Calculated properties

| Crystal | Space group | Case | Functional | Remark | Lowest Γ-point phonon frequency excluding acoustic modes (imaginary reported as negative) [cm^-1] |
|---|---|---|---|---|---|
| MgCdAlGa<sub>3</sub>S<sub>8</sub> | R3m | - | MACE-MPA-0 (machine-learned potential) | - | 62.84 |
| Pb<sub>2</sub>ZnSe<sub>3</sub> | Immm | - | PET-OMat-S (machine-learned potential) | - | -102.8 |
| hexagonal-diamond germanium | P6<sub>3</sub>/mmc | - | GFN1-xTB (tight binding) | - | 49.33 |
| W<sub>2</sub>Se<sub>3</sub>S | - | 2D sheet | PET-OMAD-S (machine-learned potential) | - | 100.4 |
| CsAu | Pm-3m | -2.25% uniaxial strain along [111], other dimensions held | LDA | - | 69.11 |
| SrPbZr<sub>2</sub>O<sub>6</sub> | I-42m | - | SevenNet-l3i5 (machine-learned potential) | - | -96.77 |
| CdZnTe<sub>2</sub> | P-4m2 | under biaxial strain of +2.4% in the (110) plane | r2SCAN | - | 44.98 |
| B1 lead telluride | - | under biaxial strain of +1% in the (001) plane | PBEsol | - | 30.41 |
| CuAlO2 | P4mm | - | PBE | doubtful | -317.3 |
| Ga<sub>2</sub>AlP<sub>3</sub> | I-4m2 | under biaxial strain of -1.5% in the (001) plane | GFN1-xTB (tight binding) | - | 86.35 |
| LiSbF6 | R-3 | - | PBEsol | - | -110.3 |
| ZrNbAu<sub>2</sub> | Amm2 | - | PET-OMat-S (machine-learned potential) | - | 64.76 |
| hcp silver | - | - | PBEsol | - | 72.68 |
| MgHgSeTe | R3m | -4.5% [1-100] uniaxial strain | PBEsol | - | 27.22 |
| RuPt<sub>3</sub>Ni<sub>4</sub>Si<sub>8</sub> | Pm | - | PET-OMat-S (machine-learned potential) | - | 74.26 |
| Al<sub>4</sub>PAs<sub>2</sub>Sb | Pmm2 | - | GFN1-xTB (tight binding) | - | -34.01 |